Q: What does r²SCAN+U and HSE06 give for In3MoO7 [P21]?
A: The maximum effective transverse piezoelectric stress constant of a clamped thin film is 1.76 C/m2 and the highest piezoelectric harvester figure of merit is 9.2 GPa.

Task: estimate the r²SCAN+rVV10 result for C8H10O8P2U [P21/c, no. 14].
Answer: one-dimensional r.m.s. amplitude of vibration of uranium atoms at 298 K 0.106 Å, one-dimensional r.m.s. amplitude of vibration of hydrogen atoms at 298 K 0.199 Å, one-dimensional r.m.s. amplitude of vibration of carbon atoms at 298 K 0.133 Å, one-dimensional r.m.s. amplitude of vibration of phosphorus atoms at 298 K 0.118 Å and one-dimensional r.m.s. amplitude of vibration of oxygen atoms at 298 K 0.150 Å